Task: estimate the HSE06+D3 result for Ga2TeS4 (C2/m).
Answer: mean atomic volume 24.5 A^3/atom

Task: estimate the SCAN+rVV10 result for NbVO5 (P21/m) (remark: doubtful: the cell isn't fully relaxed).
Answer: mh* (harmonic average over directions) 2.233 m_e and ΔH_mix relative to V2O5 (P21/m) and Nb2O5 (P21/m) 33.17 meV per atom

Q: What does PBEsol+U give for BaGd2O3 (C2/m)?
A: The density of states within about 0.4 eV of the Fermi energy is 0.350 states/eV per atom and the largest atomic spin magnetic moment is 6.913 Bohr magnetons.

Task: estimate the LDA result for CaGa2O4 (Fd-3m).
Answer: E_form -2.54 eV/atom